Computed values

Q: What does HSE06 give for Ga on Al's site next to a vacancy of O in alpha-Al2O3 (space group R-3c) (charge +1, spin 1/2, about C1 symmetry, nucleus: O with 3 Al at 1.83 to 1.98 Å and 1 Ga at 2.05 Å, 2.05 Å from the atom with the most spin) (remark: this charge is never the stable one)?
A: The oxygen-17 hyperfine interaction tensor eigenvalue closest to zero is -27.9 MHz, the intermediate-magnitude principal value of the ¹⁷O hyperfine tensor is -28.0 MHz, the principal component of A(¹⁷O) with the largest absolute value is -52.1 MHz and the core-polarisation term of the isotropic ¹⁷O HFCC is 6.02 MHz.

Task: estimate the G0W0@ωB97X-D3(BJ)//ωB97X-D3(BJ) result for gaseous HfCl2(NH2)2 (name: diamidodichlorohafnium) (remark: not checked against measurements).
Answer: binding energy of occupied level 7, counted from the highest, with levels of like energy grouped 12.9 eV, binding energy of occupied level 8, counted from the highest, with levels of like energy grouped 13.6 eV, binding energy of occupied level 9, counted from the highest, with levels of like energy grouped 14.1 eV, binding energy of occupied level 10, counted from the highest, with levels of like energy grouped 16.7 eV, binding energy of occupied level 11, counted from the highest, with levels of like energy grouped 24.2 eV and binding energy of occupied level 12, counted from the highest, with levels of like energy grouped 26.3 eV

Q: What does r²SCAN-D4/SMD//B3LYP-D4 give for the breaking of the germanium-germanium bond in Ge(OH)3-GeH3 (a molecular model of germanium) by the NH2O⁻ ion in water (extra explicit waters: 3, etchant: 1 M, mechanism: associative) (remark: this method missed its lab check; the change with temperature is unreliable; ωB97M-V's barriers for Ge and SiGe are far above those from measured etch rates)?
A: The log10(k_Eyring/s⁻¹) per bond at 80 °C with 1 mol/L etchant is 0.7.

Q: What does HSE06 give for the vacancy–S complex (V_Ga–S_P) in zinc-blende GaP (space group F-43m) (charge 0, spin 1, about C3v symmetry, nucleus: P with 3 Ga at 2.34 to 2.36 Å, with the most spin, mean of 3 alike) (remark: the isotropic part lacks core polarization)?
A: The eigenvalue of A(³¹P) closest to zero is 166 MHz, the ³¹P hyperfine parameter Ayy (principal value of intermediate magnitude) is 169 MHz and the largest-magnitude principal value of the ³¹P hyperfine tensor is 399 MHz.